Simulation summary

Q: What does DFT (r2SCAN) give for Cs2Rh2Sn3O10 in C2/m?
A: The total magnetic moment per atom is 0.00 Bohr magnetons per atom.

Q: What does DFT (r2SCAN) give for Cs2ZnCoO4 in I-4?
A: The total magnetic moment per atom is 0.00 Bohr magnetons per atom.

Q: What does LAK give for Si in P43212?
A: The formation energy from the elements is 0.28 eV/atom.

Q: What does hybrid DFT (HSE06) give for CsScMo2O8 in P-3m1?
A: The calculated energy gap is 5.32 eV.